Simulation summary

VTlF$_{3}$ [Pm$\bar{3}$m] by r2SCAN -> mean electron effective mass 0.43 m_e
Rb$_{5}$NaSOTe [P4mm] by HISS -> mean electron effective mass 0.45 m_e
BaGaPO [P3m1] by r2SCAN (remark: doubtful) -> mean electron effective mass 0.30 m_e
MgIn$_{2}$ZnF$_{6}$ [Fm$\bar{3}$m] by HSE06 -> mean electron effective mass 0.43 m_e
BeZn$_{4}$S$_{5}$ [R3m] by r2SCAN -> mean electron effective mass 0.22 m_e
Mg$_{2}$PbSe$_{4}$ [I$\bar{4}$2m] by r2SCAN+SOC (remark: doubtful) -> mean electron effective mass 0.65 m_e
HgSb$_{2}$S$_{4}$ [C2/m] by PBEsol -> mean electron effective mass 0.32 m_e
La3LuS4TeSe [P1] by PBEsol -> mean electron effective mass 0.61 m_e
MgAg$_{2}$SnS$_{4}$ [I$\bar{4}$2m] by TASK -> mean electron effective mass 0.32 m_e
ScGaAl$_{2}$N$_{4}$ [P$\bar{4}$2m] by r2SCAN+rVV10 -> mean electron effective mass 0.32 m_e
Cu2Ga4As2SeS3 [C2] by r2SCAN -> mean electron effective mass 0.09 m_e
Al$_{6}$As$_{5}$Sb [P$\bar{4}$m2] by r2SCAN+D3(BJ)-ATM (remark: doubtful) -> mean electron effective mass 0.31 m_e